crystal & case & theory & remark & electron affinity (EA) [eV] \\
\hline
ordered W$_{0.5}$Mo$_{0.5}$Te$_{2}$ & freestanding sheet & revPBE & - & 3.7 \\
GeBiInTe$_{4}$ & freestanding sheet, uniaxial Δa/a$_{0}$ = -1.2%, with a the shortest lattice vector & DFT (PBE) & doubtful: the cells may differ in a second way, such as a distortion that only some of them made, so their differences needn't come from the stated change & 5.1 \\
ZnGeSe$_{2}$ & freestanding sheet, in the CdGeSe$_{2}$ lattice & DFT (LDA) & doubtful & 5.5 \\
BiSbTe$_{3}$ & freestanding sheet, in-plane ε$_{xx}$ = ε$_{yy}$ = +0.5% & DFT (PBEsol) & - & 4.5 \\
GaN & sheet & DFT (LDA) & - & 3.1 \\
V2MoO8 & sheet, -0.5% uniaxial strain along a shortest lattice vector & rSCAN & doubtful & 7.3 \\
HfZrS$_{2}$Se$_{2}$ & freestanding sheet, in-plane ε$_{xx}$ = ε$_{yy}$ = -0.75% & DFT (PBEsol) & - & 5.3 \\
PbSO$_{4}$ & freestanding sheet, in the SnSO$_{4}$ lattice & revPBE & - & 3.4 \\